When Fe2P-type Pt2Ge is calculated with r²SCAN, the calculated density is 16.55 g/cc, the cohesive energy is 5.44 eV/atom and the electronic density of states at the Fermi level N(E_F) is 0.19 per eV per atom.

We ran LAK on Sc2HfN3 (P4/nmm) and found that its net spin moment is 0.00 Bohr magnetons per atom.

When a dilute As solute in SnGe (F-43m) is calculated with r²SCAN, the arsenic heat of solution is 0.24 eV, the dissolution energy of arsenic at saturation is 0.39 eV, the misfit volume of As is 9.2 Å^3 and the enthalpy of solution at saturation relative to that from the pure element is 0.15 eV.

When NaBC7 (Pm) is calculated with r²SCAN, the calculated density is 1.95 g/cc, the energy above the convex hull of competing phases is 29 meV atom⁻¹, the cohesive energy is 6.81 eV/atom and the electronic density of states at the Fermi level N(E_F) is 0.02 per eV per atom.